First-principles data

r²SCAN+rVV10 predicts that CrCs2Np2S6 (C2/m, monoclinic) has a computed band gap of 0.36 eV.

r²SCAN+rVV10 with HSE06 band edges gives P63/mmc Ti2InN(0001) on Fm-3m PbSe(100) (remark: this method failed a lab check: a barrier's change between two metals on one substrate) an electron barrier of 0.04 eV and a hole barrier of 0.12 eV.

r²SCAN + SOC predicts that MnZr2N3 (Immm) has an orbital moments (spins along a, Mn) of -0.003 μB and an orbital moments (spins along [0 1 −4], Mn) of 0.015 μB.

r²SCAN + SOC predicts that MnNiP2Sc (I-4m2, tetragonal) has an orbital moments (spins along c, Mn) of 0.010 μB and an orbital moments (spins along a, Mn) of 0.011 μB.

r²SCAN+rVV10 gives BaLa2Sb2 (P4/mbm, tetragonal) a quadrupole coupling size (La) of 49.3 MHz, a highest NQR line (La) of 9.83 MHz and a field gradient's asymmetry (Sb) of 0.27.

r²SCAN with HSE06 band edges gives interstitial W in CaWO4 (I41/a) (remark: further charges may be stable) a classical barrier to nonradiative capture (electron capture at charge +3) of 1.35 eV.

r²SCAN+U predicts that BiFeMnO6Sr (R3, rhombohedral) has a rms displacement at 298 K (Sr, c) of 0.079 Å, a rms displacement at 298 K (Sr, perpendicular to c) of 0.076 Å, a rms displacement at 298 K (Bi, c) of 0.068 Å, a rms displacement at 298 K (Bi, perpendicular to c) of 0.084 Å, a rms displacement at 298 K (Mn, c) of 0.053 Å and a rms displacement at 298 K (Mn, perpendicular to c) of 0.056 Å.

r²SCAN with HSE06 band edges predicts that Ni on Hf's site in Sr7Hf(BO3)6 (R-3) (in the growth that favours it most) (remark: further charges may be stable) has a formation energy with Fermi level at valence band top (charge 0) of 1.23 eV, a formation energy with Fermi level at valence band top (charge -1) of 3.09 eV, a formation energy with Fermi level at valence band top (charge -2) of 5.33 eV, a formation energy with Fermi level at valence band top (charge -3) of 10.81 eV and a formation energy with Fermi level at valence band top (charge -4) of 16.82 eV.

r²SCAN+rVV10 shifted to the HSE06 gap predicts that CsLuMnS3 (Cmcm, orthorhombic) has an onset of direct absorption at 10 per μm of 3.91 eV.

r²SCAN+rVV10 predicts that Cs6Te4Tl (P6_3mc, hexagonal) has a computed band gap of 0.29 eV.

DFT-r2SCAN predicts that the Mössbauer hyperfine parameters of 193Ir in Al3IrNiPdZr3 (P-6, hexagonal) has a quadrupole splitting (Ir) of 7.50 mm/s, a field gradient Vzz (Ir) of 48.6 ×10²¹ V/m² and a field gradient's asymmetry (Ir) of 0.00.

DFT-r2SCAN gives ordered Ba3.5Ca0.5IrO6 (R32, rhombohedral) a field gradient Vzz (Ir) of -28.3 ×10²¹ V/m² and a field gradient's asymmetry (Ir) of 0.35.

r²SCAN + SOC gives CrF6In3 (Fm-3m, cubic) a magnetic anisotropy constant of -0.014 MJ/m³ and a magnetic anisotropy energy of -0.016 meV per magnetic atom.

r²SCAN+rVV10 gives magnesium telluromolybdate (MgMoTeO6) (P2_12_12, orthorhombic) (at 300 K) a frequency below which heat is carried (50%) of 55 cm-1 and a frequency below which heat is carried (90%) of 192 cm-1.

HSE06 + SOC predicts that electron transport in elpasolite F6K2NaSc (Fm-3m, cubic) has a Seebeck coefficient at 300 K (doping 1e+18 per cm³) of -416 μV/K, a Seebeck coefficient at 300 K (doping 1e+19 per cm³) of -224 μV/K, a Seebeck coefficient at 300 K (doping 1e+20 per cm³) of -79 μV/K and a Seebeck coefficient at 300 K (doping 1e+21 per cm³) of -3 μV/K.

HSE06 + SOC gives holes in YCo3O6 (C2/m) a Seebeck coefficient at 300 K (doping 1e+18 per cm³) of 754 μV/K, a Seebeck coefficient at 300 K (doping 1e+19 per cm³) of 555 μV/K, a Seebeck coefficient at 300 K (doping 1e+20 per cm³) of 357 μV/K and a Seebeck coefficient at 300 K (doping 1e+21 per cm³) of 161 μV/K.